formula; case; method; remark; result
indium cluster containing 3 atoms, supported on ruthenium(0001); most stable of the structures adsorbed flat; r2SCAN+rVV10; the program warned about an electronic state; "shortest In-In distance within the cluster 3.08 Å; shortest distance to a surface Ru atom 2.69 Å; net Bader charge on the cluster 0.79 e; net Hirshfeld spin moment on the cluster 0.0 μB; adhesion energy against the free cluster frozen in this shape (positive if bound) 7.84 eV"
single N-for-O substitution in an amorphous oxide with cation composition In:Ga:Zn = 2:1:1; O site, first coordination shell in the undefected structure: 3 In at 2.02, 2.06, 2.12 Å; r²SCAN; "a learned potential made the glass; not checked against measurements, and a related check on crystals missed; one site in one model"; transition level above valence band (+1/-1) 0.75 eV